DFT results

SrSnS₂ (space group Amm2) | PET-OMAD-S (machine-learned potential) | average volume per atom 24 Å^3/atom
paraelectric barium aluminate, uniaxially strained by -1.2% along [0001] | PBEsol | strain-induced change in total energy 1.393 meV per atom | axial stress under uniaxial loading (tensile positive) -2.342 GPa
Fe₄Co₄PtNi (space group Amm2) | SevenNet-l3i5 (machine-learned potential) (remark: without LO-TO splitting) | maximum zone-center phonon frequency (no LO-TO splitting) 247 cm⁻¹
Si₄GeSn₃ (space group P3m1) | PBEsol+D3(BJ) | calculated VBM–CBM gap 0.0 eV